Within r²SCAN+SOC, YInF6 in P4/mmm (+1.5% biaxial strain in the (110) plane) (remark: doubtful) is found to have a hole effective mass (harmonic mean over directions) of 3.502 m_e.
GaB2N3 in Fmm2 was studied in LAK, where its hole effective mass (harmonic mean over directions) equals 1.122 m_e.
cubic Cu₈O₂SeS in F-43m, no. 216 (-3% biaxial strain parallel to (001)) was studied in rev-vdW-DF2, where its hole effective mass (harmonic mean over directions) equals 0.362 m_e.
hexagonal W₃MoSe₈ in P-6m2, no. 187 (-1% biaxial strain parallel to (0001)) was studied in PBE+D3(BJ), where its hole effective mass (harmonic mean over directions) equals 0.951 m_e, its energy relative to the unstrained structure equals 3.015 meV/atom and its average in-plane normal stress (+ tensile, − compressive) equals -2.393 GPa.
Within DFT-PBEsol, orthorhombic Rb₂TaNbO₆ in Pmm2, no. 25 (remark: doubtful) is found to have a hole effective mass (harmonic mean over directions) of 1.456 m_e.
Within PBEsol+D3(BJ), a two-dimensional structure of InS (+1.6% in-plane uniaxial strain perpendicular to the shortest lattice vector, other dimensions fixed) (remark: doubtful) is found to have a hole effective mass (harmonic mean over directions) of 3.089 m_e.
Within DFT (LDA), cubic Ba₂BiTaS₆ in Fm-3m, no. 225 is found to have a hole effective mass (harmonic mean over directions) of 0.560 m_e.
Within DFT-PBE, Zn5S4Se in R3m is found to have a hole effective mass (harmonic mean over directions) of 0.390 m_e.
Within DFT-PBEsol, monoclinic Mg₂GeSiN₄ in P2₁, no. 4 (-1% biaxial strain parallel to (010)) is found to have a hole effective mass (harmonic mean over directions) of 1.619 m_e, an energy relative to the unstrained structure of 2.694 meV/atom and an average in-plane normal stress (+ tensile, − compressive) of -3.783 GPa.
Within DFT-PBE, rhombohedral NaBiO₂ in R-3m, no. 166 is found to have a hole effective mass (harmonic mean over directions) of 2.475 m_e.
triclinic Na₄SnO₄ in P-1, no. 2 was studied in DFT-PBE (remark: doubtful), where its hole effective mass (harmonic mean over directions) equals 7.569 m_e.
Within PW91, trigonal SnSi₅C₆ in P3m1, no. 156 (under 1.5 GPa) is found to have a hole effective mass (harmonic mean over directions) of 0.619 m_e.
Within DFT-PBEsol, Zn2SiO4 in I-42d (+2.4% uniaxial strain along [001]) is found to have a hole effective mass (harmonic mean over directions) of 3.342 m_e, an energy relative to the unstrained structure of 1.543 meV/atom and a tension-positive uniaxial stress of 1.908 GPa.
monoclinic W₄S₇Se in Pm, no. 6 (ε = +1% along [010], all other strain components zero) was studied in PBE+D3(BJ), where its hole effective mass (harmonic mean over directions) equals 0.644 m_e, its energy relative to the unstrained structure equals 1.191 meV/atom and its tension-positive uniaxial stress equals 2.370 GPa.
tetragonal GeSi₅N₈ in I-4, no. 82 (-1.5% uniaxial strain parallel to [110]) was studied in DFT (LDA) (remark: doubtful), where its hole effective mass (harmonic mean over directions) equals 1.248 m_e.
cubic Al₃GaP₄ in P-43m, no. 215 was studied in DFT-PBE, where its hole effective mass (harmonic mean over directions) equals 0.312 m_e.
AsNbS4 in I-4 was studied in DFT-PBEsol, where its hole effective mass (harmonic mean over directions) equals 0.467 m_e.
monoclinic Y₃Sc₂InN₆ in Cm, no. 8 (-1.5% biaxial strain parallel to (010)) was studied in DFT (LDA), where its hole effective mass (harmonic mean over directions) equals 0.549 m_e.
Within DFT-r2SCAN, trigonal InGa₃Se₄ in P3m1, no. 156 (cell parameters taken from InGa₃S₄) is found to have a hole effective mass (harmonic mean over directions) of 0.343 m_e.
Mg2Zn3O5 in R3m (-1% uniaxial strain along [0001]) was studied in DFT-PBE, where its hole effective mass (harmonic mean over directions) equals 0.823 m_e, its energy relative to the unstrained structure equals 0.806 meV/atom and its tension-positive uniaxial stress equals -1.735 GPa.
Within DFT-PBE, tetragonal GaAl₆BN₈ in P-42m, no. 111 (remark: doubtful) is found to have a hole effective mass (harmonic mean over directions) of 1.181 m_e.
oldhamite (CaS) (-1.5% biaxial strain parallel to (001)) was studied in optB88-vdW, where its hole effective mass (harmonic mean over directions) equals 0.492 m_e, its energy relative to the unstrained structure equals 5.563 meV/atom and its average in-plane normal stress (+ tensile, − compressive) equals -2.537 GPa.
Within DFT (LDA), a two-dimensional structure of PbO (cell parameters taken from SnO) (remark: doubtful: it relaxed to a cell whose proportions differ from the given one's by over 8%) is found to have a hole effective mass (harmonic mean over directions) of 0.644 m_e.
InAl3O6 in R3 was studied in DFT (LDA), where its hole effective mass (harmonic mean over directions) equals 2.066 m_e.